First-principles data

With r²SCAN, we obtain for Sn on Ga's site in InGaZnO4 (P2/m) (Ga and Zn ordered in rows, charge +1) a Bader partial charge q on one indium atom lying 3.7 Å from the defect center of 1.94 e.
Calculations on a surface In atom (bonded to 5 O, and to O of the adsorbate; 1.3 Å below the adsorbate-free surface's top heavy atom; one of 2 alike) beside the adsorbed product of the step MoO2Cl2 → MoO2Cl* + Cl* on bare bixbyite In2O3(111) (coverage 0.56 per nm²) with r2SCAN on r2SCAN+rVV10 geometries (remark: the product may have lower forms) yield a ground-state Bader charge of In of 1.94 e and a Bader charge on In in the core-hole state, including the charge of the hole of 2.39 e.